## non-crystalline In₂O₃, O atom (bonded to 3 In; 2.81 Å from the defect) at interstitial H (charge -1; as H on metal; nearest metals In at 1.9 Å, In at 2.0 Å, In at 2.8 Å, In at 2.8 Å and In at 3.3 Å)
r2SCAN results
remark: such values missed their lab check; a learned potential made the glass; usually not the lowest form at this charge
¹⁷O quadrupole coupling constant (C_Q): 3.58 MHz
ηQ: 0.28